{"compound": "Pt5TlAs", "space_group": "P4/mmm", "system": "at the r2SCAN equilibrium geometry", "method": "LAK + Boltzmann transport with a constant mean free path", "remark": "not checked against measurements", "three-axis average of the transverse orbital MR at a field-mean free path product of 100 T nm [%]": 1.6, "three-axis average of the transverse orbital MR at a field-mean free path product of 1000 T nm [%]": 46, "orbital contribution to the longitudinal magnetoresistance at Bλ = 100 T nm, averaged over x, y and z [%]": 0.35, "orbital contribution to the longitudinal magnetoresistance at Bλ = 1000 T nm, averaged over x, y and z [%]": 10}
{"compound": "Li2PdAl", "space_group": "F-43m", "system": "at the r2SCAN equilibrium geometry", "method": "PBEsol + Boltzmann transport with a constant mean free path", "remark": "not checked against measurements", "three-axis average of the transverse orbital MR at a field-mean free path product of 100 T nm [%]": 0.44, "three-axis average of the transverse orbital MR at a field-mean free path product of 1000 T nm [%]": 18, "orbital contribution to the longitudinal magnetoresistance at Bλ = 100 T nm, averaged over x, y and z [%]": 0.18, "orbital contribution to the longitudinal magnetoresistance at Bλ = 1000 T nm, averaged over x, y and z [%]": 6.2}
{"compound": "Nb5Te4", "space_group": "I4/m", "system": "at the r2SCAN equilibrium geometry", "method": "LAK + Boltzmann transport with a constant mean free path", "remark": "not checked against measurements", "three-axis average of the transverse orbital MR at a field-mean free path product of 100 T nm [%]": 1.7, "three-axis average of the transverse orbital MR at a field-mean free path product of 1000 T nm [%]": 57, "orbital contribution to the longitudinal magnetoresistance at Bλ = 100 T nm, averaged over x, y and z [%]": 0.97, "orbital contribution to the longitudinal magnetoresistance at Bλ = 1000 T nm, averaged over x, y and z [%]": 23}
{"compound": "NaCl-type yttrium monotelluride", "system": "at the r2SCAN equilibrium geometry", "method": "HSE06 + Boltzmann transport with a constant mean free path", "remark": "not checked against measurements; without dispersion, so weakly bound layers or chains may lie too far apart; the lattice has imaginary phonons at 295 K in one or more functionals", "three-axis average of the transverse orbital MR at a field-mean free path product of 100 T nm [%]": 0.87, "three-axis average of the transverse orbital MR at a field-mean free path product of 1000 T nm [%]": 14, "orbital contribution to the longitudinal magnetoresistance at Bλ = 100 T nm, averaged over x, y and z [%]": 0.49, "orbital contribution to the longitudinal magnetoresistance at Bλ = 1000 T nm, averaged over x, y and z [%]": 3.3}